Q: What does r²SCAN with HSE06 band edges give for the point defect Ni_Zn in ordered Hg0.5Zn0.5S in P-4m2 (remark: further charges may be stable)?
A: The transition level ε(1+/0) measured from the VBM is 0.33 eV and the transition level ε(1+/0) measured down from the CBM is 1.21 eV.

Q: What does r²SCAN with HSE06 band edges give for the point defect Va_Ca in Ca5N6Si2 in C2/m (4h site at (0, 0.24, 0.5))?
A: The E_ZPL (electron capture, initial charge -1) is 2.83 eV, the relaxation energy E_rel (electron capture, initial charge -1) is 0.70 eV, the ⟨ħω⟩ (e⁻ capture, initial q = -1) is 65 meV, the lower bound on the Huang–Rhys factor S for electron capture in charge state -1 is 10.7, the classical barrier for nonradiative electron capture in the -1 charge state is 1.63 eV and the emission peak energy for radiative electron capture in charge state -1 is 2.13 eV.

Q: What does r²SCAN+rVV10 give for the (10-1) surface of Sb2Te3 in C2/m (ending in Te over Sb, from the bulk band edges)?
A: The CBM depth below vacuum is 4.28 eV.

Task: estimate the HSE06 result for the point defect Va_As in As6Ca8Sr in R-3 (remark: further charges may be stable).
Answer: transition level ε(2+/1+) measured from the VBM 0.63 eV and transition level ε(2+/1+) measured down from the CBM 1.41 eV

Task: estimate the r²SCAN+rVV10 result for ordered Cd0.5Zn0.5Se in I-42d.
Answer: cell volume per atom 25.2 Å³ per atom

Q: What does r²SCAN with HSE06 band edges give for P vacancy in Ga4AsP3 in P-43m?
A: The spectral width of the emission at T = 300 K (e⁻ capture, initial q = +1) is 0.34 eV.

Q: What does r²SCAN with HSE06 band edges give for interstitial S in Cu3PSe3S in Cm (in the growth that favours it most) (remark: further charges may be stable)?
A: The ΔEf(q = +2) with the Fermi energy at the VBM is 2.74 eV, the ΔEf(q = 0) with the Fermi energy at the VBM is 2.24 eV, the ΔEf(q = -1) with the Fermi energy at the VBM is 3.61 eV and the ΔEf(q = -2) with the Fermi energy at the VBM is 4.98 eV.

Q: What does HSE06 give for an ordered Mg0.75Hg0.25Te(100) slab in P-43m (outermost layer half a layer of Mg, subsurface 2 Te, from the bulk band edges)?
A: The IP is 6.73 eV.

Q: What does r²SCAN+rVV10 give for a zinc fluoroborate(100) slab in C2/c (outermost layer F, subsurface F and BF, from the bulk band edges)?
A: The IP is 10.41 eV.

Q: What does HSE06 on a learned potential's paths give for silver interstitial migration in Ag2MgSiTe4 in I-42m (ion charge: 1, path: the easiest)?
A: The activation energy for migration is 0.23 eV.

Task: estimate the r2SCAN result for B on Al's site next to a vacancy of N in wurtzite AlN in P63mc (remark: B_Al–v_N can rearrange into a lower defect).
Answer: association energy ((B_Al-Va_N)^3+ from B_Al^0 + Va_N^3+, positive if bound) 2.13 eV, association energy ((B_Al-Va_N)^2+ from B_Al^0 + Va_N^2+, positive if bound) 1.61 eV, association energy ((B_Al-Va_N)^1+ from B_Al^0 + Va_N^1+, positive if bound) 1.13 eV, association energy ((B_Al-Va_N)^0 from B_Al^0 + Va_N^0, positive if bound) 0.77 eV and association energy ((B_Al-Va_N)^1- from B_Al^0 + Va_N^1-, positive if bound) 0.86 eV

Task: estimate the HSE06 result for the (110) surface of CrNbF6 in I4/mmm (ending in half a plane of F over CrNbF4, from the bulk band edges).
Answer: IP 5.68 eV